DFT results

formula & case & functional & remark & result \\
\hline
H/Ru(0001) (1 ML, fcc hollow) & surface Ru atom (bonded to 4 H and 9 Ru; 0.1 Å above the adsorbate-free surface's top heavy atom) beside intact adsorbed NH2, coverage 0.99 per nm² & PBEsol ΔSCF on r²SCAN+rVV10 geometries & at best metastable, as a reacted form is lower; a bond of the surface opens & binding energy E$_b$ of the ruthenium 3d5/2 level with respect to the Fermi energy after calibration to one experimental line 279.91 eV; E$_B$(Ru 3d5/2) − E$_B$(substrate Ru 3d5/2) -0.08 eV \\
pristine RuAl (110) facet & surface Ru atom (bonded to 6 Al and 4 Ru, and to O of the adsorbate; level with the adsorbate-free surface's top heavy atom; one of 4 alike) beside reacted H2O2 (split into 2 × OH (on Al and Ru)), coverage 1.00 per nm² & PBEsol ΔSCF on r²SCAN+rVV10 geometries & its lab check passed, but had no case like this; its calibration, in a metal, may not carry over; other products may be lower & binding energy E$_b$ of the ruthenium 3d5/2 level with respect to the Fermi energy after calibration to one experimental line 278.67 eV \\